{"formula": "VSn2S4Se2", "sg": "Cm", "case": "spins ferromagnetic", "xc": "rVV10", "mean density of states in a window of roughly ±0.4 eV centred on EF [states/eV per atom]": 0.422, "degree of spin polarisation around EF [%]": 48.44, "max. atomic spin moment ms [μ_B]": 0.910}
{"formula": "Al3B4N6As", "sg": "R3m, #160", "case": "+0.8% (0001) biaxial strain", "xc": "MS-PBEl", "mean density of states in a window of roughly ±0.4 eV centred on EF [states/eV per atom]": 0.052, "ΔE vs. the undeformed cell [meV per atom]": 1.452, "mean in-plane stress (negative in compression) [GPa]": 3.611}
{"formula": "CaGaSn", "sg": "P63/mmc, #194", "case": "pressurized to 2 GPa", "xc": "HSE06 hybrid DFT", "remark": "doubtful", "mean density of states in a window of roughly ±0.4 eV centred on EF [states/eV per atom]": 0.112}
{"formula": "CrPt3Se8", "sg": "C2/m, #12", "xc": "rev-vdW-DF2", "mean density of states in a window of roughly ±0.4 eV centred on EF [states/eV per atom]": 0.278, "degree of spin polarisation around EF [%]": 16.04, "max. atomic spin moment ms [μ_B]": 2.752}
{"formula": "V3Co4Ge2Si2", "sg": "Immm, #71", "xc": "r2SCAN meta-GGA", "mean density of states in a window of roughly ±0.4 eV centred on EF [states/eV per atom]": 0.845, "Hill shear modulus [GPa]": 98.07, "polycrystalline Young's modulus (Hill) [GPa]": 254.4, "VRH Poisson's ratio": 0.297, "polycrystalline longitudinal sound velocity [km s⁻¹]": 6.852, "aggregate shear-wave velocity VS [km s⁻¹]": 3.681}
{"formula": "TaNbN2", "sg": "Pmm2", "case": "Pmm2 order with 33% unlike pairs", "xc": "DFT (PBEsol)", "mean density of states in a window of roughly ±0.4 eV centred on EF [states/eV per atom]": 0.137, "energy difference ΔE with respect to the Pmm2 arrangement having 25% dissimilar-atom pairs [meV per atom]": -0.637}
{"formula": "CoNi4Ru2Si4", "sg": "P3m1, #156", "xc": "HSE06 hybrid DFT", "mean density of states in a window of roughly ±0.4 eV centred on EF [states/eV per atom]": 0.462}
{"formula": "Mg2Mo3O8", "sg": "C2/m, #12", "xc": "DFT (PBEsol)", "remark": "doubtful: two programs disagree under PBEsol", "mean density of states in a window of roughly ±0.4 eV centred on EF [states/eV per atom]": 0.272}
{"formula": "ordered Hf0.25Zr0.75Si2", "sg": "P-1, #2", "xc": "DFT (PBEsol)", "mean density of states in a window of roughly ±0.4 eV centred on EF [states/eV per atom]": 0.263, "total energy with respect to the Cm-ordered phase [meV per atom]": 0.094}
{"formula": "ZrTi6Sn4", "sg": "R-3m, #166", "case": "(0001) biaxial strain, ε∥ = +2%, ε⊥ = 0", "xc": "MS1", "mean density of states in a window of roughly ±0.4 eV centred on EF [states/eV per atom]": 1.032}
{"formula": "La5Nb2O12", "sg": "C2/m, #12", "xc": "DFT (PBEsol)", "mean density of states in a window of roughly ±0.4 eV centred on EF [states/eV per atom]": 0.105}
{"formula": "HfNbSe3Te", "sg": "Pm, #6", "xc": "HSE06 hybrid DFT", "mean density of states in a window of roughly ±0.4 eV centred on EF [states/eV per atom]": 0.399}
{"formula": "SnGe8C7", "sg": "P3m1", "xc": "HSE06 hybrid DFT", "mean density of states in a window of roughly ±0.4 eV centred on EF [states/eV per atom]": 0.170}
{"formula": "Li2Sn3PbTe6", "sg": "C2/m, #12", "xc": "vdW-DF-cx", "mean density of states in a window of roughly ±0.4 eV centred on EF [states/eV per atom]": 0.388}
{"formula": "Ti5In3", "sg": "P63/mcm, #193", "xc": "SOGGA", "mean density of states in a window of roughly ±0.4 eV centred on EF [states/eV per atom]": 1.176}
{"formula": "Ca3Au2Zn2Sb4", "sg": "P-3m1", "case": "+2.4% biaxial strain in the (0001) plane", "xc": "DFT (PBEsol)", "mean density of states in a window of roughly ±0.4 eV centred on EF [states/eV per atom]": 0.150, "ΔE vs. the undeformed cell [meV per atom]": 11.26, "mean in-plane stress (negative in compression) [GPa]": 3.018}